Calculated properties

* Co₃CuAl₄ (#10), Ni_{Cu}, 1 in 4: SevenNet-l3i5 (machine-learned potential) substitutional energy -0.4 eV
* Co4NiCu (P3m1), (11-20) surface, 7.4 Å film: SOGGA (remark: doubtful: it includes the strain energy of another functional's geometry) surface energy γ 2.9 J m⁻²
* RuNi₃Si₄ (#146), neutral Ni_{Si} (next to 5 Ni, 2 Ru and 6 Si), 32-atom cell: HSE06 hybrid DFT mean density of states in a window of roughly ±0.4 eV centred on EF 0.220 states/eV per atom
* ScNiC2 (P4/nmm), (100) surface, 10.0 Å film: HSE06 hybrid DFT computed electronic band gap 0.0 eV